First-principles data

Within HSE06, PbCdSn₄S₆ (P2/m) (external pressure of 8 GPa) is found to have a theoretical band gap of 0.0 eV.
Within vdW-DF-cx, Ti₃Se₅Te (R3) is found to have a density of states within about 0.2 eV of the Fermi level of 0.345 states/eV per atom.